crystal	symmetry	theory	result
KPbLaBr6	P-31c	r²SCAN+rVV10	energy spacing of the two uppermost valence bands 0.00 eV
C10H8Br2N2Zn	C2/c	r²SCAN+rVV10 shifted to the HSE06 gap	refractive index extrapolated to infinite wavelength 1.83; optical permittivity ε_opt 3.34; refractive index n (λ = 589 nm) 1.89; optical anisotropy Δn in the long-wavelength limit 0.359; birefringence Δn at 589 nm 0.433; Abbe value 17
TbMn2Si2	I4/mmm	r2SCAN	mean Bader charge on terbium atoms 1.55 e; mean Bader charge on manganese atoms 0.28 e; mean Bader charge on silicon atoms -1.05 e
PdTi2Se6	C2/m	r²SCAN+rVV10	ρ 5.68 g/cm3
Ca2ScRuO6	P21/c	r2SCAN	maximum spin moment within an atomic sphere 1.57 μ_B; avg. spin splitting (VBM − 1 eV to VBM) 0.021 eV; avg. spin splitting (CBM to CBM + 1 eV) 0.014 eV; energy by which the best altermagnetic configuration is favored over the best non-altermagnetic one -0.3 meV per magnetic atom
Tl2Cu2S3	Pnma	r2SCAN	energy spacing of the two uppermost valence bands 0.00 eV
C12H10Br4	P-1	HSE06	computed energy band gap 4.48 eV
Sr2CaAu4Ga3	P-4m2	r2SCAN	bandwidth of hyperbolic dispersion 0.00 eV; average interband ε₂ between 800 and 2500 nm 40